gallium nitride, (Ge_Ga + Li_Ga) complex, charge 0, spin 1/2, about Cs symmetry, nucleus: N with 4 Ga at 1.95 Å, 2.99 Å from the atom with the most spin | r²SCAN on HSE06 geometries | e²Qq/h (¹⁴N) 0.31 MHz | local spin population from Voronoi analysis 0.051 electrons
zinc blende boron nitride, (V_B + H_i) complex, charge +1, spin 3/2, about C3v symmetry, nucleus: N with 1 H at 1.03 Å and 3 B at 1.56 Å, 2.78 Å from the atom with the most spin | r²SCAN on HSE06 geometries (remark: a state with opposed spins is lower; not HSE06's ground state) | e²Qq/h (¹⁴N) 1.37 MHz | local spin population from Voronoi analysis 0.055 electrons
aluminum nitride, (Ge_Al + V_N) complex, charge -3, spin 1/2, about Cs symmetry, nucleus: N with 4 Al at 1.88 to 1.92 Å, 3.76 Å from the atom with the most spin, mean of 2 alike | r²SCAN on HSE06 geometries | e²Qq/h (¹⁴N) 0.12 MHz | local spin population from Voronoi analysis 0.037 electrons
beta-silicon nitride, Ag_Si, charge -1, spin 1, about Cs symmetry, nucleus: N with 2 Si at 1.67 to 1.68 Å and 1 Ag at 2.08 Å, 2.08 Å from the atom with the most spin | r²SCAN on HSE06 geometries (remark: the sign means little, as η is near 1) | e²Qq/h (¹⁴N) -3.46 MHz
disilicon dinitride oxide [Cmc21], Bi_Si, charge 0, spin 1/2, about C1 symmetry, nucleus: N with 2 Si at 1.69 to 1.70 Å and 1 Bi at 2.12 Å, 3.46 Å from the atom with the most spin | r²SCAN on HSE06 geometries | e²Qq/h (¹⁴N) -2.58 MHz | local spin population from Voronoi analysis 0.065 electrons
InGaZnO4 [P2/m], N on O's site next to N on O's site, Ga and Zn ordered in rows, charge -1, spin 1/2, on the O site with 2 Ga and 2 Zn at a mean 2.03 Å and the O site with 2 Ga and 2 Zn at a mean 2.03 Å, about C1 symmetry, nucleus: N with 2 Ga at 1.86 to 1.87 Å and 2 Zn at 1.94 to 2.07 Å, part of the defect, 3.32 Å from the atom with the most spin | r²SCAN on HSE06 geometries | e²Qq/h (¹⁴N) -1.57 MHz | local spin population from Voronoi analysis 0.010 electrons
monoclinic ZrO2 [P21/c], La on Zr's site next to N on O's site, charge +3, spin 1/2, on the O site with 3 Zr at a mean 2.09 Å, about C1 symmetry, nucleus: N with 2 O at 1.34 to 1.36 Å, 2 Zr at 2.54 to 2.58 Å and 1 La at 3.00 Å, part of the defect and with the most spin | r²SCAN on HSE06 geometries | e²Qq/h (¹⁴N) 4.88 MHz | local spin population from Voronoi analysis 0.642 electrons